Simulation summary

Calculations on the Si_C–v_C pair in cubic diamond (carbon) (charge +1, spin 1/2, about C2h symmetry, nucleus: C with 4 C at 1.52 to 1.55 Å, 1.52 Å from the atom with the most spin, mean of 4 alike) with PBEsol on HSE06 geometries yield an isotropic HFCC for ¹³C of -2.62 MHz, a dipolar ¹³C hyperfine coupling constant T (A∥ = a_iso + 2T) of 1.97 MHz and a net unpaired spin inside the atomic Voronoi polyhedron of 0.011 electrons.
Calculations on the point defect Zn_Si in 4H-silicon carbide (4H polytype, charge -1, spin 1/2, on the hexagonal site of Si, about Cs symmetry, nucleus: C with 4 Si at 1.88 to 1.90 Å, 6.32 Å from the atom with the most spin, mean of 2 alike) with PBEsol on HSE06 geometries (remark: a mean over unlike nuclei or directions) yield an isotropic HFCC for ¹³C of 3.63 MHz, a dipolar ¹³C hyperfine coupling constant T (A∥ = a_iso + 2T) of 3.17 MHz and a net unpaired spin inside the atomic Voronoi polyhedron of 0.028 electrons.